Calculated properties

| Compound | Space group | Case | Functional | Remark | Specific surface energy [J m⁻²] |
|---|---|---|---|---|---|
| PuMn2Si2 | I4/mmm | (100) surface, 5.7 Å film | GGA-PBEsol | doubtful | 2.2 |
| radium tungsten fluoride (RaWF6) | R-3m, no. 166 | (11-20) surface plane, 11.4 Å film | PET-MAD-S 1.6 (machine-learned potential) | - | 0.3 |
| MoPd5 | Cmmm | (010) surface, 11.6 Å film | GGA-PBEsol | - | 1.7 |
| yttrium manganese carbide (YMnC2) | P6_3/mmc, no. 194 | (11-20) surface plane, 8.4 Å film | HSE06 hybrid DFT | doubtful: it includes the strain energy of another functional's geometry | 2.0 |
| BeCdSSe | P3m1, no. 156 | (11-20) surface plane, 5.7 Å film | PBEsol+D3(BJ) | doubtful: it includes the strain energy of another functional's geometry | 0.6 |
| Pd-In-Al compound Pd2InAl | P4/mmm, no. 123 | (110) surface plane, 17.3 Å film | HSE06 hybrid DFT | doubtful: it includes the strain energy of another functional's geometry | 1.1 |
| Ti-Ni-Sn compound Ti2Ni2Sn | P4_2/mnm, no. 136 | (100) surface plane, 13.5 Å film | MACE-MPA-0 (machine-learned potential) | - | 1.7 |
| MgCd2S2Se | Imm2 | (100) surface, 8.3 Å film | PBEsol+D3 | doubtful: it includes the strain energy of another functional's geometry | 0.7 |
| Sc-Ir-Pt compound Sc6Ir5Pt | Cmmm, no. 65 | (010) surface plane, 13.3 Å film | GGA-PBEsol | - | 2.1 |
| Mg-La-Pt compound Mg2LaPt2 | I4/mmm, no. 139 | (100) surface plane, 4.1 Å film | SevenNet-l3i5 (machine-learned potential) | - | 0.7 |
| Pt-Ag compound PtAg | P-3m1, no. 164 | (10-11) surface plane, 9.3 Å film | HSE06 hybrid DFT | doubtful: it includes the strain energy of another functional's geometry | 1.4 |
| platinum aluminum germanide (Pt7AlGe2) | I4/mmm, no. 139 | (100) surface plane, 6.0 Å film | r2SCAN+D3(BJ)-ATM | - | 1.9 |
| Ba-Ca compound Ba8Ca | I4/mmm, no. 139 | (001) surface plane, 9.4 Å film | PET-MAD-S 1.6 (machine-learned potential) | - | 0.3 |
| Nb-Ni-Cu compound Nb6NiCu | I4/mmm, no. 139 | (100) surface plane, 9.3 Å film | HSE06 hybrid DFT | doubtful: it includes the strain energy of another functional's geometry | 2.2 |
| cubic Rb3Bi | - | (110) surface plane, 15.8 Å film | GGA-PBEsol | - | 0.2 |
| copper selenide (Cu8Se) | I4/mmm, no. 139 | (100) surface plane, 15.6 Å film | HSE06 hybrid DFT | doubtful: it includes the strain energy of another functional's geometry | 1.0 |